DFT results

Calculations on Cu2LuO4 (No. 88) with r2SCAN yield a net spin moment of 0.1 μB per atom.
With r2SCAN, we obtain for Al3Cu6NbTi2 (No. 123) ((001) biaxial strain, ε∥ = -1.5%, ε⊥ = 0) a N(E) within ~0.4 eV of EF of 0.466 states/eV per atom, a spin polarisation in the vicinity of the Fermi level of 9.92 % and a largest on-site spin moment of 0.748 μ_B.
With PET-MAD-S 1.6 (machine-learned potential), we obtain for SnZnP14 (No. 62) an atomic volume of 21 Å³/atom.
With PET-OMat-S (machine-learned potential), we obtain for AlBiTe (Pnma) (remark: doubtful: it relaxed to a cell whose proportions differ from the given one's by over 8%) a ΔHf of -0.2 eV atom⁻¹.
Calculations on monoclinic arsenic(III) telluride ([001] axis strained uniaxially by +3%) with rev-vdW-DF2 yield an energy difference ΔE with respect to the unstrained lattice of 2.813 meV per atom and a σ (uniaxial, tension positive) of 1.071 GPa.
With r2SCAN, we obtain for InHOSe (No. 11) an elastic-constant Debye temperature TD of 218.7 K.
Calculations on TaNbPd (P4/nmm) with PBEsol yield a ΔHf of -0.3 eV atom⁻¹.
Calculations on GaAg2Ba (No. 166) with optB86b-vdW yield an atomic volume of 26 Å³/atom.
Calculations on Bi2In4Se9 (No. 2) with rev-vdW-DF2 yield a calculated lowest direct bandgap of 0.805 eV.
Calculations on Sc2SbTe (No. 59) with PET-OMAD-S (machine-learned potential) (remark: without LO-TO splitting) yield an ω_max(Γ) of 267 1/cm.
Calculations on AgPd4La (No. 216) with PET-OMat-S (machine-learned potential) yield a Hill shear modulus of 37.43 GPa, a Young's modulus (Voigt–Reuss–Hill average) of 100.9 GPa, a C11 of 149.2 GPa, a C12 of 91.13 GPa, a C44 of 44.37 GPa and a Poisson's ratio (Voigt–Reuss–Hill average) of 0.348.
With GW (G₀W₀@HSE06), we obtain for SiC2N4 (No. 224) ((111) biaxial strain, ε∥ = +3.6%, ε⊥ = 0) a median ħω of optical transitions of 9.780 eV.
Calculations on Ag3LiNaKP2 (No. 160) with PBEsol yield an atomic volume of 22 Å³/atom.
Calculations on Ni3PtBa2 (No. 166) with PBEsol yield a calculated band gap Eg of 0.0 eV.
Calculations on Sc5In3 (P63/mcm) with MACE-MPA-0 (machine-learned potential) yield an atomic volume of 24 Å³/atom.
With EAM (force field), we obtain for Mg2CuAl (P63/mmc) a bulk elastic modulus of 60 GPa.
Calculations on NiEu (No. 63) (in the EuPd lattice) with r2SCAN yield a net spin moment of 3.5 μB per atom.
With r²SCAN+D3(BJ), we obtain for Zr2WS2Se4 (No. 156) a ΔHf of -1.1 eV atom⁻¹.
Calculations on Ag3Cd (Pm-3m) with r2SCAN yield a density ρ of 10.05 g/cm³, an avg. NN distance rNN of 2.942 angstrom, a unit cell dimension a of 4.161 angstrom and a mean distance between the cadmium site and the 12 closest atoms of 2.942 angstrom.
With HSE06@PBE, we obtain for beryllium silicon nitride (BeSiN2) (No. 29) a calculated band gap Eg of 6.1 eV.
With r²SCAN+SOC, we obtain for cubic strontium nickelate a N(E) within ~0.2 eV of EF of 0.844 states/eV per atom and a maximum absolute site-resolved orbital moment m_orb of 0.061 μ_B.
Calculations on NiSi2 (Fm-3m) (+0.75% biaxial strain in the (001) plane) with SevenNet-l3i5 (machine-learned potential) (remark: without LO-TO splitting) yield an ω_max(Γ) of 287 1/cm.
Experimentally, unstrained Sr3V2O8 (rhombohedral, R-3m) has an optical gap of 3.85 eV (fundamental absorption boundary, optical absorption). With HSE06, we obtain for strontium orthovanadate (Sr3V2O8) (No. 166) ([1-100] axis strained uniaxially by +0.75%) a calculated lowest direct bandgap of 5.424 eV.
With HSE06, we obtain for Ni7Ta (No. 187) a Poisson's ratio (Voigt–Reuss–Hill average) of 0.332, a longitudinal wave speed cL in a polycrystal of 5.543 km s⁻¹, a transverse acoustic velocity vT in polycrystalline form of 2.783 km s⁻¹ and an elastic-constant Debye temperature TD of 414.9 K.